Calculated properties

hexagonal NbN (P-6m2), Pt(i) migration / RPBE on r2SCAN geometries (remark: not checked against measurements) / barrier to migration parallel to the (001) plane 2.17 eV / barrier to long-range 3D migration 2.87 eV / highest saddle-point energy along the Pt diffusion path relative to bulk Pt 12.91 eV / E_int − E_min, with E_int for the true interstitial and E_min for the lowest-energy form, on a host site 0.67 eV / diffusion barrier between interstitial sites, excluding paths that rest on a host atom's site 2.20 eV
OH-terminated α-cristobalite SiO2(101) bearing 4.9 single Si–OH groups per square nanometer, surface O atom (bonded to Si, and to Mg of the adsorbate; 0.3 Å below the adsorbate-free surface's top heavy atom) beside the adsorbed product of the step O-Mg(C5H5)* + O3 → O-Mg(C5H5O3)* (earlier: MgCp2 binds at O-H and loses Cp as CpH), coverage = 0.61/nm2 / r2SCAN on r2SCAN+rVV10 geometries (remark: the product may have lower forms) / net Bader charge of the oxygen atom in the ground state -1.60 e / q_Bader(O) with the core hole (hole charge included) -0.87 e
germanium-doped wurtzite ZnO (2.08% of the cation sites) with 2.08% compensating cation vacancies, fully relaxed, single Zn46GeO48 SQS / HSE06 on r2SCAN+rVV10 geometries (remark: this method missed its lab check) / theoretical E_gap (counting any defect levels) 2.39 eV
WC (P-6m2), interstitial S, most stable site, S taken from S2 gas / RPBE on rescaled r2SCAN geometries (remark: not checked against measurements) / E_sol (no ZPE) 5.44 eV / impurity solution energy after r2SCAN zero-point correction 5.51 eV
Cl/4H-SiC(11-20) at 11.2 Cl per nm², starting from the bare surface, reaction HCl(g) → Cl(surface) + 1/2 H2(g), 1.07 nm² supercell / rev-vdW-DF2//r2SCAN+rVV10 (remark: r2SCAN+rVV10 missed its lab check on metals; a rebuilt layer, which a real surface needn't reach) / average ΔE of reaction over the coverage range from zero to the present coverage -1.02 eV
amorphous InGaO_x (In/Ga = 2/1), O atom (bonded to 3 In and 1 Ga; 3.99 Å from the defect) at an O vacancy (charge +2; the missing O was bonded to 2 In and 2 Ga; nearest metals Ga at 2.3 Å, Ga at 2.3 Å, In at 2.4 Å, In at 2.4 Å and In at 3.6 Å) / DFT-r2SCAN (remark: such values missed their lab check; a learned potential made the glass) / ¹⁷O C_Q -2.65 MHz / electric field gradient asymmetry parameter 0.19
aqueous cleavage of the Si-O bond of Si(C(CH3)3)(OH)2-OSiH3 (a cluster model of a low-k film or a silane's monolayer) by H3PO4, microsolvated by 3 extra waters, 1 mol/L etchant, associative route / ωB97M-V/SMD//B3LYP-D4 (remark: this method missed its lab check) / G_rel of the product complex (25 °C, reference: infinitely separated reactants) 26.4 kJ mol⁻¹
titanium diffusion in the Mo lattice / DFT-r2SCAN (remark: this method missed its lab check) / energy difference between substitutional Ti and the most stable state of Ti there 0.00 eV / energy of the Ti–vacancy complex on Mo sites above the most stable Ti configuration there 3.07 eV
HfO2 (polar orthorhombic Pca2₁) doped with La on 12.5% of the cation sublattice and charge-balanced by vacancies on 3.12% of O sites, epitaxial constraint: polar phase (111), biaxial strain 0%, orientation of lowest energy for this phase, 1 SQS, Hf28La4O62 / DFT (LDA) (remark: not checked against measurements) / shortest lattice parameter of the pseudocubic cell 5.059 Å / intermediate axis length of the pseudocubic unit cell 5.103 Å / longest pseudocubic lattice constant 5.199 Å
ordered Hf0.5Zr0.5O2 (Pc), Ga–Y complex (Ga(Hf)–Y(Zr)), polar orthorhombic phase, Hf and Zr in alternate (001) planes, charge -1, spin 1/2, about C1 symmetry, nucleus: O with 2 Hf at 2.03 to 2.23 Å and 1 Zr at 2.18 Å, 2.51 Å from the atom with the most spin / DFT-HSE06 (remark: this charge is never the stable one; the sign means little, as η is near 1) / ¹⁷O nuclear quadrupole coupling e²Qq/h 1.92 MHz / asymmetry parameter η 0.91
bare Ti(0001) slab, N atom (in H3N2; bonded to H and N, and to 3 Ti of the surface) of the adsorbed product of the step N2H4 → NHNH2* + H* (N2H4 dissociates at a bond to H), coverage = 0.84/nm2 / PBEsol ΔSCF on r2SCAN+rVV10 geometries (remark: not checked against measurements; the product may have lower forms) / N 1s binding energy shift with respect to N bound to 2 H and another N in gaseous N2H4 (adsorbate-free surface's work function added) -2.21 eV
H-covered GaN(0001), with one Sc atom in the nearest like top site that isn't bonded to the site, reaction H* + H* → H2(g) (recombinative desorption) at two neighbouring top atoms (Ga-H and Ga-H), 0.75 ML H coverage, 1.05 nm² surface cell / rev-vdW-DF2//r2SCAN+rVV10 (remark: not checked against measurements; includes a rearrangement after desorption) / energy cost of desorbing the gaseous product from the surface -0.82 eV
hexagonal AlN (P63mc), O_N at the perfect basal screw dislocation, Burgers vector 1/3⟨11-20⟩, line along ⟨11-20⟩, core structure: shuffle set, in the middle of a six-membered ring, one defect per 12.4 Å of line / dielectric-dependent r2SCAN hybrid on r2SCAN geometries (remark: the same calculation in r2SCAN missed its lab check in Si) / binding energy to the dislocation in charge state +1 (positive = attractive) 0.69 eV
SiHCl3/fluorinated rutile-TiO2(110) (F_t 5.2 nm⁻², F_br 5.2 nm⁻²), 0.87 intact molecules per nm² / r2SCAN+rVV10 (remark: the surface is metastable, as it has a lower form; at best metastable, as a reacted form is lower in r2SCAN+rVV10) / surface deformation energy 0.01 eV / adsorbate preparation energy 0.00 eV / interaction term of the adsorption energy, with adsorbate and surface in their deformed geometries -0.38 eV / nonlocal correlation contribution to the adsorption energy (dispersion) -0.28 eV / ΔZPE of adsorption 0.01 eV / highest harmonic wavenumber of the adsorbate 2301 1/cm
SiH2I2 adsorbed on Si-terminated MnP-type RhSi(011) (axes b < a < c) precovered with 4.4 PF3 per nm², 1.58 nm² cell / RPBE//rev-vdW-DF2 (remark: the same calculation in rev-vdW-DF2 missed its lab check on clean surfaces; an adsorbed state may be short-lived; it may split as it lands; it binds differently on the clean surface) / change in adsorbate binding energy from the clean surface (positive = weakened, negative = strengthened) -0.05 eV
wurtzite GaN co-doped with Ca (12.5% of cation sites) and Ge (12.5% of cation sites), fully relaxed, single Ga36Ca6Ge6N48 SQS / DFT (LDA) (remark: not checked against measurements) / piezoelectric coupling coefficient k_t^2 2.6 %